Compound & Functional & net moment μ_net with unconstrained spin directions [μB per formula unit] \\
\hline
Cu3Au-type Mn3Ge & r²SCAN, by a search for non-collinear orders & 3.68 \\